r²SCAN+rVV10 run on uncovered (111) face of copper, surface Cu atom (bonded to 9 Cu, and to Ga of the adsorbate; level with the adsorbate-free surface's top heavy atom; one of 2 alike) beside reacted GaI3 (split into GaI (on Cu) and 2 × I (on Cu)), adsorbed at an areal density of 1.14/nm² (remark: other products may be lower) finished: lower end of the Cu–Cu bond-length range = 2.46 Å, largest bond length d(Cu–Cu) = 2.54 Å, bond length between surface Cu and adsorbate Ga = 2.49 Å
r²SCAN+rVV10 run on a 5-atom Sb cluster on β-Si3N4(10-10) with 4.5 NH2 and 4.5 NH per nm², lowest heaped or upright form finished: closest Sb···Sb contact within the cluster = 2.83 Å, distance to the nearest surface H atom = 2.99 Å, total Bader charge of the cluster = 0.05 e, cluster-projected net spin moment, Hirshfeld scheme = 1.0 μB, energy to detach the cluster from the support with its shape held frozen (positive if bound) = 0.83 eV
DFT-HSE06 run on wurtzite aluminium nitride in P63mc, hexagonal, substitutional Zr on the Al site neighboring a N self-interstitial, charge -1, spin 1/2, about C1 symmetry, nucleus: Al with 5 N at 1.93 to 2.01 Å, 3.76 Å from the atom with the most spin (remark: this charge is never the stable one; the isotropic part lacks core polarization) finished: smallest-magnitude principal value of the ²⁷Al hyperfine tensor = 3.17 MHz, ²⁷Al principal hyperfine constant A_ii (middle in magnitude) = 3.52 MHz, ²⁷Al principal hyperfine constant A_ii (largest in magnitude) = 17.4 MHz
DFT-r2SCAN run on divanadium nitride in P-31m, trigonal, vacancy-assisted Fe migration, replacing vanadium, with a vanadium-site vacancy as its partner (remark: this method missed its lab check) finished: E_a for diffusion at constant c_v = 2.29 eV
HSE06 on r²SCAN geometries run on amorphous In-Zn oxide (In:Zn = 1:5), Zn atom (bonded to 4 O; 2.51 Å from the defect) at two interstitial H from a split H2 (charge 0; as one H on metal and a hydroxyl; the metals nearest to either H are Zn at 1.6 Å, Zn at 2.4 Å, Zn at 2.5 Å, In at 2.6 Å and In at 2.7 Å) (remark: such values missed their lab check; a learned potential made the glass; includes a lasting rearrangement of the glass) finished: electric quadrupole interaction constant C_Q(⁶⁷Zn) = 11.4 MHz
rev-vdW-DF2//r²SCAN+rVV10 run on ZnF2(110) slab with one more ZnF2 unit, ligand transfer F* + SiHCl(CH3)2 → Cl* + SiHF(CH3)2, which hands Cl to the added Zn atom (originally bonded to 5 F), simulation cell with a 1.65 nm² cross-section parallel to the surface (remark: not checked against measurements; the product has a lower form) finished: energy change of reaction, separated reactants to products after desorption = -0.58 eV, product desorption energy = 0.83 eV
DFT-r2SCAN run on threefold-coordinated Ga with a dangling bond, bonded to two As and one O, near the interface of Al2O3 on the cation-terminated In0.5Ga0.5As(001) surface, 0.5 Å into the In0.5Ga0.5As from interface 2, the lower cation-terminated (001) face of In0.5Ga0.5As against Al2O3, total charge 0, reaction: Ga• + HF → Ga-F + H (remark: one path at one site in one model; not checked against measurements) finished: reaction energy from isolated reactants to isolated products = 0.42 eV
LDA + Kubo-Greenwood on PBEsol geometries run on Al3Sc in Pm-3m, randomly placed Cl atoms on Al sites, 12.0 per 100 lattice sites, or 16% of the Al sites, atoms at rest, averaged over directions (remark: many defects may have changed form on relaxing) finished: residual electrical resistivity = 149 micro-ohm cm, ratio of residual resistivity ρ_0 to defect content = 12 μΩ cm per % of sites
DD-r²SCAN run on monoclinic HfO2 in P21/c, Nb on Hf's site next to Si on Hf's site, net spin 2 μB at charge -1 and 1 μB at charge -2, in a metastable form at charge -2 (remark: the host also self-traps holes; such values missed their lab check) finished: vertical luminescence energy for valence-band hole capture, initial defect charge -2 = 5.08 eV
DFT-r2SCAN run on amorphous InGaO_x (In/Ga = 1/5), Ga atom (bonded to 4 O; 2.62 Å from the defect) at interstitial H (charge +1; as a hydroxyl; nearest metals Ga at 2.5 Å, Ga at 2.6 Å, In at 2.7 Å, Ga at 3.2 Å and Ga at 3.4 Å) (remark: such values missed their lab check; a learned potential made the glass; includes a lasting rearrangement of the glass) finished: C_Q (e²qQ/h) of ⁷¹Ga = 17.3 MHz, η_Q = 0.34
r²SCAN-D4/SMD//B3LYP-D4 run on the aqueous cleavage of the Si-Ge bond of Si(OH)3-GeH3 (a cluster model of SiGe) by HF with H3O⁺, 3 further explicit waters, etchant at 1 mol/L, its parts already together, associative path (remark: this method missed its lab check) finished: Gibbs energy change ΔG for forming the prereaction complex from the separated reactants at 25 °C = 19.5 kJ/mol, Gibbs free energy of the first transition state (Si-F bond formation and 2 H transfers) relative to the separated reactants at 25 °C = 61.1 kJ/mol, Gibbs energy change from the separated reactants to the first intermediate (adduct) at 25 °C = 42.2 kJ/mol, ΔG‡(TS2) with respect to the separated reactants for Si–Ge bond scission at 25 °C = 74.3 kJ/mol, ΔG(IM2) relative to isolated reactants (bond cleaved, new group on central atom, T = 25 °C) = 56.6 kJ/mol, free energy of the product complex with respect to the isolated reactants at 25 °C = -91.7 kJ/mol
transition-state theory on ωB97M-V//r²SCAN+rVV10 run on β-ZrF4(100) surface, ligand transfer F* + SiHCl(CH3)2 → H* + SiFCl(CH3)2, which hands H to a top Zr atom (originally bonded to 6 F), simulation cell with a 1.54 nm² cross-section parallel to the surface (remark: r2SCAN+rVV10 missed its lab check on barriers; a lower path may exist; the products lie above the transition state) finished: log10 of the rate in s⁻¹ at which a free site reacts over the barrier with the gas at 1 Torr, 150 °C = -4.7, log10 of the rate in s⁻¹ at which a free site reacts over the barrier with the gas at 1 Torr, 250 °C = -3.9, log10 of the rate in s⁻¹ at which a free site reacts over the barrier with the gas at 1 Torr, 350 °C = -3.3, log10 of the surface reaction rate constant in s⁻¹ at 150 °C, from the adsorbed state = 0.4, log10 of the surface reaction rate constant in s⁻¹ at 250 °C, from the adsorbed state = 2.6, log10 of the surface reaction rate constant in s⁻¹ at 350 °C, from the adsorbed state = 4.0
rev-vdW-DF2 run on solid (C5H4tBu)2MoH2, molecular solid crystallizing in P-1, primitive cell containing 2 formula units (remark: this method missed its lab check on differences between like compounds) finished: vibrational zero-point energy of the vapour relative to the solid = -3.7 kJ/mol
HSE06-D3(BJ)//r²SCAN+rVV10 with a CCSD(T) cluster correction run on F-terminated Si(110) (one F per surface Si atom), etch step (*Si)(*SiF)2SiF + H2O(g) → (*Si)(*SiF)2Si(OH) + HF(g) (H2O replacing F), computational cell spanning 1.25 nm² in the surface plane (remark: not checked against measurements) finished: initial-state adsorption energy E_ad (negative for binding) = -0.31 eV, ΣE(isolated products) − ΣE(isolated reactants) = 0.19 eV, reaction energy from separated reactants to adsorbed products = 0.52 eV
HISS run on oxygen vacancy with incorporated fluorine near the interface between amorphous Al2O3 and the amorphous SiO2 beneath it, at a depth of 2.1 Å in amorphous Al2O3 from interface 1 (remark: one site in one model; shallow levels aren't counted; includes a wider rearrangement of the stack) finished: most stable defect charge state with the Fermi energy at the amorphous Al2O3 valence-band edge = 1 e, most stable charge state when E_F lies at the CBM of a-Al2O3 = -1 e
rev-vdW-DF2 run on the reaction CH3CH(CH3)OH* → CH3CH(CH2)OH* + H* on Ir(111) precovered with 1.9 (EtCp) per nm², 1.61 nm² cell (remark: this method missed its lab check on clean surfaces' barriers; it binds differently on the clean surface; the clean surface's cell may differ in width) finished: ΔE_TS relative to the clean surface (gas-phase reference for both) = 0.34 eV
HISS run on monoclinic zirconium oxide, substitutional N on the O site, 3-coordinate O site, mean O–Zr bond length 2.09 Å, spin-only moments 0 μB (charge +5) and 1 μB (charge +4) (remark: it has rearranged away from the named sites; an unsure charge correction; such values missed their lab check) finished: luminescence band width at 0 K for capture of an electron by the defect with charge +5 = 0.65 eV
HSE06-D3(BJ)//r²SCAN+rVV10 run on clean Si(001)-2×1 surface, top layer P, neutral In atom on Si's site, calculated in a cell of 2.36 square nanometers (remark: its electronic state is in doubt; its k-points omit Γ, so the gap may be too wide) finished: calculated band gap of the slab model including surface states for In located in the second atomic layer = 0.54 eV, slab HOMO vs. E_vac with indium in the second atomic layer = -6.00 eV, lowest unoccupied state of the slab with In in the second layer from the surface, relative to E_vac = -5.46 eV, calculated gap of the thin slab with its surface states (with In in the third atomic layer (between the dimer rows)) = 0.18 eV, highest occupied level of the slab (with In in the third atomic layer (between the dimer rows), relative to vacuum) = -5.97 eV, lowest unoccupied level of the slab (with In in the third atomic layer (between the dimer rows), relative to vacuum) = -5.79 eV
PBEsol on r²SCAN geometries run on added Nb atom in a-Ti35Al15N50, relaxed from the largest voids, site-averaged (remark: the same calculation in r2SCAN missed its lab check; a learned potential made the glass; single hops understate the barrier to diffusion) finished: lowest single-hop migration barrier = 2.30 eV, solution energy at the saddle point of the lowest-barrier hop, relative to bulk Nb = 2.11 eV
DFT-r2SCAN run on carbon in Fd-3m, cubic, substitutional In impurity, M_tot = 2 μ_B at q = +1, M_tot = 1 μ_B at q = 0 (remark: this method missed its lab check) finished: ε(+1/0) − E_v = 0.40 eV, E_c − ε(+1/0) = 3.96 eV
r²SCAN ΔSCF run on amorphous GaZnO_x (Ga/Zn = 5/1), O atom (neighbours Ga at 1.82 Å (which has 4 O), Ga at 1.88 Å (4 O), Zn at 1.99 Å (4 O)), melt-quench model no. 3, without defects (remark: not checked against measurements; a learned potential made the glass) finished: O 1s core-level shift (CLS) from the mean O binding energy in the pristine film = 0.50 eV
rev-vdW-DF2//r²SCAN+rVV10 run on Rh(111) + 12.1 S/nm² (adsorbed on the bare surface), reaction 1/2 S2(g) → S(surface), simulation cell with a 0.75 nm² cross-section parallel to the surface (remark: r2SCAN+rVV10 missed its lab check; a rebuilt layer, which a real surface needn't reach; r2SCAN+rVV10's magnetism here may be an artefact) finished: average reaction energy from zero to this coverage = -2.10 eV, average reaction energy from 8.0 per nm² to this coverage = -1.20 eV
HSE06 on r²SCAN geometries run on amorphous InZnO_x (In/Zn = 1/1), O atom (neighbours Zn at 1.95 Å (which has 2 O), Zn at 1.98 Å (4 O), In at 2.10 Å (4 O), In at 2.39 Å (6 O); 3.16 Å from the defect) at an O vacancy holding one H (charge 0; as H on metal; the missing O was bonded to 1 In and 2 Zn; nearest metals Zn at 1.8 Å, Zn at 1.9 Å, In at 2.7 Å, Zn at 3.2 Å and Zn at 3.7 Å) (remark: not checked against measurements; a learned potential made the glass; this form is never the stable one in HSE06) finished: isotropic ¹⁷O hyperfine constant a_iso = -45.5 MHz, principal ¹⁷O HFCC (smallest in magnitude) = -35.6 MHz, ¹⁷O HFC tensor principal value of intermediate magnitude = -36.5 MHz, principal ¹⁷O hyperfine coupling constant of largest magnitude = -64.5 MHz
HSE06 on r²SCAN geometries run on amorphous indium gallium zinc oxide with an atomic ratio of In:Ga:Zn = 1:4:1, Zn atom (bonded to 4 O; 2.91 Å from the defect) at an O vacancy with one H 2.0 Å away (charge -1; as H on metal; the missing O was bonded to 1 In and 2 Ga; the metals nearest to the vacant site are Ga at 1.5 Å, In at 1.6 Å, Ga at 2.3 Å, Ga at 3.3 Å and Zn at 3.6 Å) (remark: such values missed their lab check; a learned potential made the glass; metals trap two of the electrons, and in HSE06 such forms are almost never as stable as charge +1) finished: electric quadrupole interaction constant C_Q(⁶⁷Zn) = -23.1 MHz